alpha-germanium(II) telluride, (11-20) in-plane biaxial strain of -1.5% by SevenNet-0 (machine-learned potential) -> E_strain 2.312 meV/atom, avg. in-plane stress (+ = tension) -0.909 GPa
CaMnS2 (calcium manganese sulfide) (space group I4_1/amd, No. 141) by PBE -> wavenumber of the lowest-lying optical phonon at the Brillouin zone centre (negative if imaginary) 66.80 cm-1
W3Mo2C5 (tungsten molybdenum carbide) (space group Cm, No. 8) by PBE -> computed electronic band gap 0.0 eV
VWCrN3 (vanadium tungsten chromium nitride) (space group P3m1, No. 156), using the TaWCrN3 cell parameters by LDA (VWN) (remark: doubtful: the result may owe much to the strain of another method's geometry) -> spin polarisation near the Fermi level 72.25 %, maximum atom-resolved spin moment 1.459 Bohr magnetons
TiCrC2 (titanium chromium carbide) (space group R-3m, No. 166), (0001) in-plane biaxial strain of +0.8% by PET-MAD-S 1.6 (machine-learned potential) -> E_strain 1.961 meV/atom, avg. in-plane stress (+ = tension) 4.235 GPa
CdSnSSe (space group P4/mmm, No. 123) by r2SCAN+rVV10 -> ΔEf -0.6 eV atom⁻¹
Cd3B2Pb3C2 (space group P-6m2, No. 187), at 8 GPa by SCAN -> average DOS within approximately ±0.2 eV of the Fermi level 0.329 states/eV per atom
PtNi3Si4 (platinum nickel silicide) (space group Pm, No. 6), (001) in-plane biaxial strain of -1.6% by PBEsol -> volume 12 Å³ per atom
manganese monoselenide (MnSe) (space group R-3m, No. 166) by PBEsol -> computed electronic band gap 0.3 eV [experiment: MnSe (NaCl type, Fm-3m): band gap = 2.5 eV]
LiZn3B (lithium zinc boride) (space group P6/mmm, No. 191), at 6 GPa by PBE -> unit cell dimension a 5.142 Å, lattice constant c 5.660 Å, ρ 5.481 g/cm3, mean NN distance 2.297 Å
Al2AsSb (space group F-43m, No. 216) by HSE06@PBE -> computed electronic band gap 1.1 eV
wurtzite SiGe (space group P63mc), +2.4% uniaxial strain along [11-20] by LDA -> volume 21 Å³ per atom
lutetium orthoniobate (LuNbO4) (space group P-4m2, No. 115) by PBEsol -> ΔEf -3.0 eV atom⁻¹
Nb2Se5 (niobium selenide) (space group Cmmm, No. 65) by PBE -> volume 30 Å³ per atom
Mo3Ir intermetallic (space group Pmm2, No. 25) by PBEsol -> average DOS within approximately ±0.2 eV of the Fermi level 1.042 states/eV per atom, mean Fermi speed 3.605 10⁵ m/s
GaAlN2 (gallium aluminum nitride) (space group P3m1, No. 156), (0001) in-plane biaxial strain of +3% by PBEsol -> conduction-band effective mass 0.22 m_e
PdNi6Al intermetallic (space group P4/mmm, No. 123), (001) in-plane biaxial strain of +1.6% by PET-OMat-S (machine-learned potential) -> E_strain 3.375 meV/atom, avg. in-plane stress (+ = tension) 2.788 GPa
MoNbSe3Te (space group P3m1, No. 156) by rev-vdW-DF2 -> volume 22 Å³ per atom
CaCo6Ge3Si3 (space group P-6m2), at 3 GPa by rSCAN -> average DOS within approximately ±0.4 eV of the Fermi level 0.505 states/eV per atom
LiFeHf2O6 (lithium iron hafnium oxide) (space group Amm2, No. 38) by LAK (remark: not the ground state) -> magnetic moment 0.5 μB per atom
strontium tin oxide (SrSnO3) (space group Pm-3m, No. 221), using the SrTiO3 cell parameters by PBEsol -> G_VRH 128.0 GPa, modulus of elasticity (Hill average) 332.0 GPa, elastic constant C11 521.7 GPa, elastic constant C12 148.9 GPa, elastic constant C44 99.07 GPa
pyrite-type platinum dibismuthide (space group Pa-3, No. 205) by HSE06+D3(BJ)-ATM -> computed electronic band gap 0.0 eV [experiment: band gap = 0 eV (β, a metal, no gap)]
Y3ReO8 (yttrium rhenium oxide) (space group Cmcm, No. 63) by PBEsol -> harmonic mean of the directional hole effective masses 2.565 m_e
rock-salt VH (space group Fm-3m) by r2SCAN -> unit cell dimension a 3.927 Å, ρ 5.698 g/cm3, mean NN distance 1.963 Å [experiment: VH (phase not stated): density = 5.4 g/cm³]